Calculated properties

We ran r²SCAN on HSE06 geometries on an iron–lithium defect pair (Fe$_\text{Ga}$–Li$_\text{Ga}$) in α-GaN (charge +1, spin 3, about Cs symmetry, nucleus: N with 3 Ga at 1.95 to 1.96 Å and 1 Li at 2.20 Å, 3.85 Å from the atom with the most spin, mean of 2 alike) (remark: may be spin-contaminated) and found that its e²Qq/h (¹⁴N) is 3.31 MHz and its net spin within the atom's Voronoi cell is 0.652 electrons.
We ran rev-vdW-DF2 on the elementary step SiH$_4$(ads) → SiH$_3$(ads) + H(ads) on NiSi(111) terminated by both Ni and Si, at a 1-dimethylamino-2-propoxide precoverage of 1.9 nm⁻² (1.54 nm² cell, dmap: 1-dimethylamino-2-propoxide) (remark: the layer has a lower arrangement that the search missed) and found that its Si-H bond length in the transition state (breaking bond) is 1.58 Å, its ν‡ (magnitude of the imaginary frequency, fixed slab) is 44 cm⁻¹, its net Bader charge of the adsorbate at the transition state is -0.06 e and its ΔE$_{ZPE}$‡ for the forward reaction is 0.04 eV.
We ran r2SCAN on an O atom (bonded to 3 Ga at 1.88 to 1.91 Å) in Ga$_2$O$_3$ (amorphous) (defect-free quenched configuration #5) (remark: such values missed their lab check; a learned potential made the glass) and found that its electric quadrupole coupling constant C_Q of the O-17 nucleus is 4.61 MHz and its electric field gradient asymmetry parameter is 0.76.
When an O atom (bonded to 2 Ga and 1 Zn; 3.35 Å from the defect) at an O vacancy (charge +2; the missing O was bonded to 2 Ga and 1 Zn; nearest metals Zn at 2.6 Å, Ga at 2.9 Å, Ga at 3.0 Å, Zn at 3.1 Å and Zn at 3.2 Å) in amorphous In-Ga-Zn oxide (In:Ga:Zn = 1:1:2) is calculated with r2SCAN (remark: not checked against measurements; a learned potential made the glass; includes a lasting rearrangement of the glass; without the cell's charged background, about 0.2 eV higher per unit of positive charge; with the core hole its sign may differ), the O 1s binding energy shift in the initial-state approximation, relative to the O mean in the pristine film is 0.47 eV and the initial-state chemical shift of the O 1s XPS binding energy from the same atom's defect-free value is 0.64 eV.
When the vapor-phase exchange reaction [Ir(acac)(cod)] + BCl$_3$ → [Ir(cod)Cl] + BCl$_2$OC(CH$_3$)(CHC(CH$_3$)(O)) (acac: acetylacetonate, cod: 1,5-cyclooctadiene) is calculated with ωB97M-V//ωB97X-D3(BJ) (remark: not checked against measurements), the relative enthalpy ΔH of the singlet TS in step 1 of 2 at 298 K (separated reactants as zero) is -6.5 kJ/mol.
We ran ωB97X-D3(BJ) on the product complex for the gas-phase ligand-exchange reaction Ti(CH$_3$)F$_3$ + Al(CH$_3$)$_3$ → Ti(CH$_3$)$_2$F$_2$ + Al(CH$_3$)$_2$F (spin-zero state) and found that its S − S(separated reactants) at 298 K and 1 bar is -168.2 J/(mol K), its length of the additional F-Al bond between the two reactants is 1.83 Å, its Mayer bond order of the extra fluorine–aluminum bond connecting the two reactant fragments is 0.56 and its net Hirshfeld charge on the first reactant moiety is -0.08 e.
When a Si vacancy near the interface of Si2N2O on Si(001) (5.0 Å into the Si from interface 2, at a site bonded to 4 Si) is calculated with r2SCAN (remark: one site in one model; a nearby site is lower; a lower state of another sort isn't counted; the same calculation in HSE06 missed its lab check), the (0/-1) charge transition level above the Si VBM is 0.63 eV.
We ran rev-vdW-DF2 on an ordered monolayer of the thiol C10H5F17S (R-SH → RS* + ½ H2, R = 1H,1H,2H,2H-perfluorodecyl) on bare (110)-oriented copper surface (2-molecule cell, 3.19 molecules/nm²) (remark: this kind of calculation missed its lab check; without the metal adatoms that real thiolates bind) and found that its monolayer thickness d between the uppermost atoms of the uncoated substrate and of the molecules, neglecting H is 12.5 Å.
When gaseous Se(OH)2 (name: dihydroxoselenium) is calculated with binary-encounter-Bethe (BEB) theory on Hartree-Fock orbitals with an ωB97M-V threshold (remark: this method missed its lab check), the peak electron-impact TICS is 7.19 Å².
When C on Al's site next to Mg on Al's site in α-Al2O3 in R-3c (charge +1, spin 1/2, about C1 symmetry, nucleus: Mg with 6 O at 1.94 to 2.27 Å, part of the defect, 1.96 Å from the atom with the most spin) is calculated with HSE06 (remark: the isotropic part lacks core polarization), the principal value of A(²⁵Mg) with the lowest magnitude is 2.18 MHz, the ²⁵Mg principal hyperfine coupling constant of intermediate magnitude is 3.12 MHz and the principal value of A(²⁵Mg) with the greatest magnitude is 3.19 MHz.
When V_O+2H near the interface of a-HfO$_2$ on a-SiO$_2$ (model 2) (z = 0.3 Å into amorphous HfO$_2$, with z = 0 at interface 1) is calculated with HISS (remark: one site in one model; a metastable level in HSE06; includes a wider rearrangement of the stack; its depth differs with its charge; the same calculation in HSE06 missed its lab check), the thermodynamic transition level ε(+2/+1) relative to the valence band maximum of amorphous HfO$_2$ is 5.34 eV.
When the reaction CH2* → CH* + H* on Al/Cu-terminated η2-CuAl(001) (axes b < c < a) is calculated with rev-vdW-DF2, the C-H bond length in the transition state (breaking bond) is 1.79 Å, the ν‡ (magnitude of the imaginary frequency, fixed slab) is 848 cm⁻¹, the net Bader charge of the adsorbate at the transition state is -1.58 e and the ΔE$_{ZPE}$‡ for the forward reaction is -0.15 eV.